First-principles data

Q: What does r2SCAN+rVV10 give for monoclinic HfS3 (hafnium sulfide) (No. 11)?
A: The slope of ω(P) for the highest-energy phonon is -0.3 cm-1/GPa, the Grüneisen constant of the highest-frequency vibration is -0.02, the minimum phonon Gruneisen parameter with a low-frequency cutoff of 50 cm-1 is -0.05 and the volumetric elastic modulus is 40 GPa.

Q: What does r²SCAN give for YMg2 Laves phase?
A: The slope of ω(P) for the highest-energy phonon is 10.0 cm-1/GPa, the Grüneisen constant of the highest-frequency vibration is 1.38, the minimum phonon Gruneisen parameter with a low-frequency cutoff of 50 cm-1 is 0.8 and the volumetric elastic modulus is 45 GPa.

Task: estimate the r²SCAN result for tetragonal Zr2Ir intermetallic (No. 140).
Answer: slope of ω(P) for the highest-energy phonon 3.0 cm-1/GPa, Grüneisen constant of the highest-frequency vibration 2.02 and volumetric elastic modulus 138 GPa

Q: What does r²SCAN give for tetragonal Zr2TiNi4Sb4 (zirconium titanium nickel antimonide) (No. 121)?
A: The slope of ω(P) for the highest-energy phonon is 3.3 cm-1/GPa, the Grüneisen constant of the highest-frequency vibration is 1.53, the minimum phonon Gruneisen parameter with a low-frequency cutoff of 50 cm-1 is 0.5 and the volumetric elastic modulus is 119 GPa.